Simulation summary

formula  space group  case  method  remark  result
CaRhBi₂  P4/nmm  Cd_Bi defect (8-fold site), 1/16 substitution  PBEsol  -  electronic DOS in a window of about ±0.4 eV centered on the Fermi energy 0.576 states/eV per atom
Sn₅SSe₄  C2/m  (100) slab, 12.1 Å slab  PET-OMat-S (machine-learned potential)  doubtful: the cells may differ in a second way, such as a distortion that only some of them made, so their differences needn't come from the stated change  surface energy σ 0.2 J/m2